Computed values

PtAgCu in P3m1
functional: rMS-RPBEl
E_f: -0.04 eV/atom

Zr2CSb in R-3m
functional: LAK
volume: 18.8 Å³/atom

In4LaCd in P4/mmm
functional: hybrid DFT (HSE06)
E_f: -0.25 eV/atom

CdSnO3 in R3c
functional: DFT (PBEsol)
remark: without LO-TO splitting
top zone-centre optical mode: 676 cm-1